Within r²SCAN+rVV10, the Mössbauer signal from 193Ir nuclei in AgIrCl₆ in C2, no. 5 is found to have an isomer shift against Ir metal (Ir) of -1.00 mm/s.
LaZrRh in P4/nmm was studied in r2SCAN, where its interband ε2 (3 eV) equals 15 and its interband ε2 (5 eV) equals 9.3.
When SeO2 (P42/mbc) is measured, the refractive index is 1.76 (at 589 nm) and the size of the birefringence is 0.03 (at 589 nm). downeyite (SeO₂) was studied in r²SCAN+rVV10 shifted to the HSE06 gap, where its refractive index at long wavelengths equals 1.98, its electronic permittivity equals 3.93, its refractive index at 589 nm equals 2.03, its birefringence at long wavelengths equals 0.093, its birefringence at 589 nm equals 0.104 and its Abbe number equals 30.
La₂Ni₄Ga₃Al in P-4m2, no. 115 was studied in r2SCAN, where its electrons per atom (filled shells, La 5d) equals 2.2, its band centre from the Fermi level (filled shells, La 5d) equals -2.59 eV, its electrons per atom (filled shells, La 4f) equals 0.2, its band centre from the Fermi level (filled shells, La 4f) equals -1.68 eV, its electrons per atom (filled shells, Ni 3d) equals 8.9 and its band centre from the Fermi level (filled shells, Ni 3d) equals -1.85 eV.